Task: estimate the optB88-vdW//r2SCAN+rVV10 result for the reaction O-H* + GaCl3 → O-GaCl2* + HCl at a full inhibitor layer of (dimethylamino)trimethylsilane (bound by SiMe3(NMe2) + H* → SiC3H9* + C2H7N; 2.5 per nm²) on amorphous HfO₂ with 6.7 OH/nm² (1.19 nm² surface unit cell) (remark: not checked against measurements; one patch of a glass that a learned potential made).
Answer: ΔE_rxn (separated reactants → separated products) -0.54 eV